DFT results

Within DFT-r2SCAN, Nb3Cr8Al in R3m is found to have an ωp of 3.26 eV, an rms Fermi velocity ⟨v_F²⟩^(1/2) of 3.18 ×10⁵ m/s, a ρ0 × λ of 16.1 ×10⁻¹⁶ Ω m², a ħω_p,min of 2.87 eV, a maximum plasma energy ħω_p of 3.44 eV and a product of resistivity and electron mean free path along the most favourable axis of 14.3 ×10⁻¹⁶ Ω m². Ba2Pt2Zn in Immm was studied in DFT-r2SCAN, where its ωp equals 4.08 eV, its rms Fermi velocity ⟨v_F²⟩^(1/2) equals 5.19 ×10⁵ m/s, its ρ0 × λ equals 16.7 ×10⁻¹⁶ Ω m², its ħω_p,min equals 2.93 eV, its maximum plasma energy ħω_p equals 4.94 eV and its product of resistivity and electron mean free path along the most favourable axis equals 11.7 ×10⁻¹⁶ Ω m². Within DFT-r2SCAN, Ti2CuZn3 in Fmmm is found to have an ωp of 3.47 eV, an rms Fermi velocity ⟨v_F²⟩^(1/2) of 3.96 ×10⁵ m/s, a ρ0 × λ of 17.4 ×10⁻¹⁶ Ω m², a ħω_p,min of 2.41 eV, a maximum plasma energy ħω_p of 4.84 eV and a product of resistivity and electron mean free path along the most favourable axis of 9.58 ×10⁻¹⁶ Ω m². SrAu4Sn in F-43m was studied in DFT-r2SCAN, where its ωp equals 2.70 eV, its rms Fermi velocity ⟨v_F²⟩^(1/2) equals 5.46 ×10⁵ m/s and its ρ0 × λ equals 38.2 ×10⁻¹⁶ Ω m². RhPd2Pt2 in R-3m was studied in DFT-r2SCAN, where its ωp equals 6.30 eV, its rms Fermi velocity ⟨v_F²⟩^(1/2) equals 3.90 ×10⁵ m/s, its ρ0 × λ equals 6.08 ×10⁻¹⁶ Ω m², its ħω_p,min equals 4.46 eV, its maximum plasma energy ħω_p equals 7.05 eV and its product of resistivity and electron mean free path along the most favourable axis equals 4.85 ×10⁻¹⁶ Ω m². Within DFT-r2SCAN, LaAu2Ga3 in P6/mmm is found to have an ωp of 6.19 eV, an rms Fermi velocity ⟨v_F²⟩^(1/2) of 9.88 ×10⁵ m/s, a ρ0 × λ of 13.1 ×10⁻¹⁶ Ω m², a ħω_p,min of 6.14 eV, a maximum plasma energy ħω_p of 6.30 eV and a product of resistivity and electron mean free path along the most favourable axis of 12.8 ×10⁻¹⁶ Ω m². PtSn in Pnma was studied in DFT-r2SCAN, where its ωp equals 4.74 eV, its rms Fermi velocity ⟨v_F²⟩^(1/2) equals 8.72 ×10⁵ m/s, its ρ0 × λ equals 19.9 ×10⁻¹⁶ Ω m², its ħω_p,min equals 4.21 eV, its maximum plasma energy ħω_p equals 5.08 eV and its product of resistivity and electron mean free path along the most favourable axis equals 17.8 ×10⁻¹⁶ Ω m². TiVZn2 in P4/mmm was studied in DFT-r2SCAN, where its ωp equals 3.09 eV, its rms Fermi velocity ⟨v_F²⟩^(1/2) equals 2.91 ×10⁵ m/s, its ρ0 × λ equals 16.9 ×10⁻¹⁶ Ω m², its ħω_p,min equals 1.99 eV, its maximum plasma energy ħω_p equals 3.51 eV and its product of resistivity and electron mean free path along the most favourable axis equals 13.3 ×10⁻¹⁶ Ω m².